First-principles data

With transition-state theory on optB88-vdW//r2SCAN+rVV10, we obtain for butyl(dimethylamino)dimethylsilane adsorbed on amorphous HfO2 with 6.7 OH per nm² (1.19 nm² cell, gas at 10 Pa) (remark: not checked against measurements; crowded by its periodic images; one patch of a glass that a learned potential made) a log10 θ_mol,eq (fractional, non-reactive) at 250 °C of -2.9.
Calculations on the gas-phase dissociation MoCpMe2⁺ → MoMe2⁺ + Cp with ωB97M-V//ωB97X-D3(BJ) (remark: not checked against measurements; a ground state's spin is unsure) yield an energy of dissociation at 0 K of 4.42 eV.
With LAK on r2SCAN geometries, we obtain for a Zn atom (neighbours O at 1.91, 1.98, 2.17 and 2.20 Å; nearest metal In at 2.79 Å; 2.19 Å from the defect) at an O vacancy (charge +1; the missing O was bonded to 1 In and 2 Zn; nearest metals Zn at 1.7 Å, Zn at 2.2 Å, In at 2.2 Å, Zn at 2.8 Å and In at 3.2 Å) in amorphous In-Ga-Zn oxide (In:Ga:Zn = 1:1:2) (remark: a learned potential made the glass; it may ionize in a larger cell; this form is never the stable one in HSE06) a Ns↑ − Ns↓ in the atom's PAW sphere of 0.005 electrons, a p component of the local spin magnetization in the PAW sphere of 0.009 electrons and a d-projected spin population within the atomic PAW sphere of 0.015 electrons.
Calculations on an adlayer of atomic F on Rh(211) (1.07 nm² cell) with rev-vdW-DF2 (remark: the surface itself rearranges) yield a φ (coverage 15.0 nm⁻²) of 7.48 eV and a mean atoms-in-molecules (Bader) net charge per adsorbate at 15.0 per square nanometre of -0.53 e.
Calculations on the gas-phase reaction SiH2I2 → SiI2 + H2 with ωB97M-V//PBE0-D3(BJ) yield an enthalpy of reaction at 298 K of 135.5 kJ/mol, a ΔG (298 K, 1 bar) of 98 kJ/mol, a ΔG (500 K, 1 bar) of 72 kJ/mol and a ΔG (700 K, 1 bar) of 46 kJ/mol.
With RPBE//rev-vdW-DF2, we obtain for the reaction MoCl5(g) + 5/4 CH3OH(g) → Mo(s) + 5/4 CO(g) + 5 HCl(g), per Mo atom deposited (remark: this method missed its lab check, putting depositions too far uphill) a ΔE_rxn (electronic) of 2.28 eV, a free energy of reaction, ΔGr, at 200 °C and a partial pressure of 1 bar for each gas of -0.76 eV, a free energy of reaction, ΔGr, at 300 °C and a partial pressure of 1 bar for each gas of -1.28 eV and a free energy of reaction, ΔGr, at 400 °C and a partial pressure of 1 bar for each gas of -1.80 eV.
Calculations on an O atom (of a hydroxyl; neighbours Zn at 1.98 Å (which has 4 O), Zn at 1.99 Å (5 O), In at 2.13 Å (5 O); H at 1.030 Å; 1.03 Å from the defect) at interstitial H (charge +1; as a hydroxyl; nearest metals Zn at 2.4 Å, Zn at 2.5 Å, Zn at 2.6 Å, Ga at 2.6 Å and In at 2.6 Å) in amorphous InGaZnO4 quenched at 270 K/ps with r²SCAN (remark: such values missed their lab check; a learned potential made the glass) yield a C_Q(¹⁷O) of -2.76 MHz and a quadrupole asymmetry parameter η of 0.12.
With DD-r2SCAN, we obtain for a Hf-on-Al substitution next to an O-on-N substitution (HfAl–ON) in wurtzite aluminium nitride (No. 186) (lowest-energy configuration for each charge state) (remark: not checked against measurements) a minimum eigenvalue of the elastic dipole tensor P(q = -1), electron chemical potential at the VBM (positive for a defect that expands the host) of 9.6 eV, an intermediate principal double-force moment of the defect (elastic dipole, positive = expansive), charge -1, Fermi level at the top of the valence band of 22.3 eV and a largest elastic dipole eigenvalue at charge -1, Fermi energy at the valence-band maximum (positive if the lattice expands) of 22.5 eV.